Measurements on unstrained HgGa2Se4 (thiogallate, I-4) find a smallest direct gap of 1.95 eV (300 K, optical). HSE06@PBE gives defect chalcopyrite mercury selenogallate ((110) biaxial strain, ε = -2%) a calculated smallest direct gap of 1.715 eV.